Computed values

r2SCAN+rVV10 with HSE06 band edges gives substitutional Li on the Mg site (Li_Mg) in CdMg2Te3 (space group Cc) (site 4a at 0.0 0.25 0.5, in the growth that favours it most) (remark: further charges may be stable) a formation energy with Fermi level in mid gap of 0.20 eV.
r2SCAN with HSE06 band edges gives substitutional Al on the Mg site (Al_Mg) in VMgCuO4 (space group Cmcm) (in the growth that favours it most) (remark: further charges may be stable) a formation energy with Fermi level in mid gap of 1.01 eV.
r2SCAN meta-GGA predicts that the Cu2B2SeS3 (20-1) surface (space group C2) (top layer Cu, then S, from the bulk band edges) has an electron affinity of 2.97 eV.
r2SCAN with HSE06 band edges predicts that interstitial O (O_i) in ZrHfO4 (space group P2_1) (in the growth that favours it most) has a formation energy with Fermi level in mid gap of 1.36 eV.
r2SCAN meta-GGA predicts that the Mo2WV (100) surface (space group Fm-3m) (top layer a half-occupied layer of Mo, then VW) has an outer atoms move out from slab middle (Mo) of -0.15 Å.
r2SCAN meta-GGA gives the (111) surface of pyrite-type SiP2 (space group Pa-3) (ending in half a plane of P over 4 Si and, on the other side, ending in half a plane of P over 3 P) a mean surface energy of 1.00 J/m² and a mean tensile surface stress averaged over directions of 1.5 N/m.
r2SCAN+rVV10 predicts that a neutral O vacancy (V_O) in ScOBr (space group Pmmn) (O-rich) has a formation energy of 6.97 eV.
r2SCAN meta-GGA gives the (10-10) surface of ScMgAu2Zn2 (space group P-3m1) (ending in half a plane of AuZn over ScMg) a work function of 4.30 eV.